{"formula": "reaction Pt(cyclo[CCHCHCHCH])* → Pt* + cyclo[CCHCHCHCH]* on Si-terminated PtSi(011) (axes b < a < c)", "xc": "rev-vdW-DF2", "remark": "the saddle has no imaginary mode on a rigid slab", "Pt–C distance in the transition state, breaking bond [Å]": 2.79, "net Bader charge on the adsorbate in the activated complex [e]": -1.88, "ΔE_ZPE‡ for the forward reaction [eV]": -0.02}